First-principles data

## alpha-GeTe, Ru-for-Ge substitution
r2SCAN+rVV10 results
Bader charge on Ru for defect charge state q = 0: 0.07 e
Bader charge on Ru for defect charge state q = -3: -0.34 e
Bader charge on Ru for defect charge state q = -4: -0.39 e

## adatom-bearing Ru(0001), added Ru atom (originally bonded to 3 Ru) carrying 2 Cl, 1.57 nm² surface cell
r2SCAN+rVV10 results
remark: its electronic state is in doubt
Bader charge on Ru: 0.39 e
combined Bader charge of the ligands: -0.98 e
outward relaxation of the Ru atom: 0.05 Å
shortest Ru–surface bond length: 2.35 Å
residual coordination number of the Ru atom to the surface: 4

## ZnSe, Ru interstitial defect
r²SCAN results
Bader charge on Ru for defect charge state q = +2: 0.39 e
Bader charge on Ru for defect charge state q = +1: 0.23 e
Bader charge on Ru for defect charge state q = 0: 0.07 e

## ordered Sc0.125Al0.875N [Cm], Ru-for-Al substitution, atomically ordered alloy, substitution at the 2a Wyckoff site, 4 neighbouring N atoms, average site–N distance 1.91 Å
r²SCAN results
Bader charge on Ru for defect charge state q = +3: 1.64 e
Bader charge on Ru for defect charge state q = +2: 1.48 e
Bader charge on Ru for defect charge state q = +1: 1.27 e
Bader charge on Ru for defect charge state q = 0: 1.03 e
Bader charge on Ru for defect charge state q = -2: 0.35 e
Bader charge on Ru for defect charge state q = -3: -0.15 e

## Si, substitutional Ru
r²SCAN results
remark: may be far off, from a poor partition
Bader charge on Ru for defect charge state q = 0: -1.26 e

## hexagonal MoSi2, Ru interstitial defect
r²SCAN results
remark: may be far off, from a poor partition
Bader charge on Ru for defect charge state q = -2: -2.75 e

## ferroelectric NbLiO3 [R3c], Ru-for-Nb substitution
r²SCAN results
Bader charge on Ru for defect charge state q = -3: 1.49 e

## As2Se3 [C2/m], Ru on As's site, on the 4i site with 6 Se neighbours at a mean 2.68 Å
r2SCAN+rVV10 results
Bader charge on Ru for defect charge state q = +1: 0.61 e
Bader charge on Ru for defect charge state q = 0: 0.55 e
Bader charge on Ru for defect charge state q = -1: 0.44 e
Bader charge on Ru for defect charge state q = -3: 0.42 e

## 3C-SiC [F-43m], Ru interstitial defect
r²SCAN results
Bader charge on Ru for defect charge state q = +2: -0.24 e
Bader charge on Ru for defect charge state q = +1: -0.28 e

## ordered In0.125Al0.875N [Cm], Ru interstitial defect, ordered alloy
r²SCAN results
remark: this charge state isn't settled
Bader charge on Ru for defect charge state q = +3: 0.75 e
Bader charge on Ru for defect charge state q = +2: 0.40 e
Bader charge on Ru for defect charge state q = +1: -0.03 e
Bader charge on Ru for defect charge state q = -1: -0.96 e
Bader charge on Ru for defect charge state q = -2: -1.41 e

## hexagonal La2O3, Ru interstitial defect
r²SCAN results
Bader charge on Ru for defect charge state q = +6: 2.03 e
Bader charge on Ru for defect charge state q = +5: 2.02 e
Bader charge on Ru for defect charge state q = +3: 1.34 e
Bader charge on Ru for defect charge state q = +2: 0.99 e
Bader charge on Ru for defect charge state q = +1: 0.64 e
Bader charge on Ru for defect charge state q = 0: 0.33 e

## 2H-WSe2, Ru interstitial defect
r2SCAN+rVV10 results
remark: this charge state isn't settled
Bader charge on Ru for defect charge state q = 0: 0.20 e

## tetragonal TiPbO3 [P4mm], Ru-for-Pb substitution
r²SCAN results
Bader charge on Ru for defect charge state q = +4: 2.15 e
Bader charge on Ru for defect charge state q = +1: 1.45 e
Bader charge on Ru for defect charge state q = 0: 1.13 e
Bader charge on Ru for defect charge state q = -1: 0.76 e
Bader charge on Ru for defect charge state q = -2: 0.50 e

## AlSb, Ru interstitial defect
r2SCAN+rVV10 results
Bader charge on Ru for defect charge state q = +2: -0.51 e
Bader charge on Ru for defect charge state q = +1: -0.65 e
Bader charge on Ru for defect charge state q = 0: -0.72 e
Bader charge on Ru for defect charge state q = -2: -1.94 e

## ordered Ge0.25Si0.75 [P-4m2], Ru interstitial defect, ordered alloy
r²SCAN results
remark: may be far off, from a poor partition
Bader charge on Ru for defect charge state q = +1: -0.32 e
Bader charge on Ru for defect charge state q = 0: -0.35 e

## wurtzite BeO, Ru interstitial defect
r²SCAN results
Bader charge on Ru for defect charge state q = -1: -0.85 e
Bader charge on Ru for defect charge state q = -2: -1.53 e
Bader charge on Ru for defect charge state q = -4: -3.01 e

## 2H-MoS2 [P63/mmc], interstitial Ru
r2SCAN+rVV10 results
remark: this charge state isn't settled
Bader charge on Ru for defect charge state q = 0: 0.45 e

## zinc-blende InSb [F-43m], Ru on In's site
r2SCAN+rVV10 results
Bader charge on Ru for defect charge state q = +1: -0.22 e
Bader charge on Ru for defect charge state q = 0: -0.24 e

## trigonal YOF, Ru interstitial defect
r²SCAN results
Bader charge on Ru for defect charge state q = +5: 1.94 e
Bader charge on Ru for defect charge state q = +4: 1.64 e
Bader charge on Ru for defect charge state q = +3: 1.32 e
Bader charge on Ru for defect charge state q = +2: 0.94 e
Bader charge on Ru for defect charge state q = +1: 0.59 e
Bader charge on Ru for defect charge state q = 0: 0.21 e